First-principles data

Crystal & Case & Method & Remark & Result \\
\hline
clean Rh(111) surface & band of the rock of CH3 bonded to Si (the higher in wavenumber of 2 such; 3 modes per cell) at the reacting site after the step SiMe3(NMe2) → SiMe3* + NMe2*, 1.0 nm² supercell & rev-vdW-DF2 & such values missed their lab check in r2SCAN+rVV10; the product may have lower forms & intensity-weighted band centre (harmonic) 800 cm-1 \\
amorphous multicomponent oxide with In, Ga and Zn cations in a mole ratio of 1:3:2 & O atom (neighbours Ga at 1.84 Å (which has 4 O), Ga at 1.90 Å (5 O), In at 2.11 Å (5 O); 2.9 Å from the defect) at an O vacancy (charge +2; the missing O was bonded to 2 Ga and 1 Zn; nearest metals Ga at 1.9 Å, Zn at 2.6 Å, Ga at 2.6 Å, Ga at 3.3 Å and Zn at 3.4 Å), 1 eV line broadening, absolute energy scale set by the measured peak of ZnO & r2SCAN with half a core hole & not checked against measurements; a learned potential made the glass & O K-edge XANES peak height (absolute cross section, peak 1 of 5) 0.84 Mb; O K-edge XANES peak height (absolute cross section, 2nd of 5 peaks) 1.27 Mb; σ$_{peak}$ (O K-edge XAS, peak 3 of 5) 0.71 Mb; σ$_{peak}$ (O K-edge, peak 4 of 5) 0.58 Mb; σ$_{peak}$ (O K-edge, peak 5 of 5) 0.51 Mb \\
H2 adsorbed on hydroxylated monoclinic HfO2(001), with 7.6 bridging OH per nm² & coverage 0.95 per nm², intact & r2SCAN+rVV10 & not checked against measurements & adsorption energy, negative when adsorption is favourable -0.13 eV \\
clean Mo(110) surface & C atom (bonded to H and 2 C, and to Mo of the surface; C-C 1.45 Å, C-surface Mo 2.20 Å; one of 3 alike) of intact adsorbed aniline, surface coverage 0.89 nm⁻² & RPBE ΔSCF on r2SCAN+rVV10 geometries & not checked against measurements & core-level C 1s binding-energy shift (relative to C bonded to H and 2 C in gaseous aniline, a mean over 3 such atoms, after adding the adsorbate-free surface's work function) -0.98 eV \\